Q: What does DFT-PBE give for MgGa₂SiO₆ [P6̄m2, no. 187] (at 1.5 GPa)?
A: The lattice constant a is 3.181 Å, the lattice constant c is 11.77 Å, the density is 4.635 g/cm³, the mean distance to the nearest neighbour is 1.832 Å, the shortest distance from Ga to its first shell of neighbours is 1.942 Å and the longest distance from Ga to its first shell of neighbours is 1.942 Å.

Q: What does DFT (LDA) give for 4H-silicon carbide (+1% biaxial strain in the (0001) plane)?
A: The hole mass (harmonic mean over directions) is 0.656 m_e, the energy relative to the unstrained cell is 3.848 meV/atom and the mean in-plane stress, positive in tension is 6.005 GPa.
In the lab, unstrained SiC (4H, P63mc) shows a hole mass of 1 m_e (300 K).